{"compound": "NbNaB₄", "space_group": "P6/mmm", "method": "r2SCAN", "mean Bader basin volume V_Bader of Na [Å3]": 8.4, "mean Bader basin volume V_Bader of Nb [Å3]": 11.1, "mean Bader basin volume V_Bader of B [Å3]": 10.6}
{"compound": "Sr3Zn2Al", "space_group": "Pnma", "method": "r2SCAN", "mean Bader basin volume V_Bader of Sr [Å3]": 25.2, "mean Bader basin volume V_Bader of Zn [Å3]": 44.4, "mean Bader basin volume V_Bader of Al [Å3]": 32.0}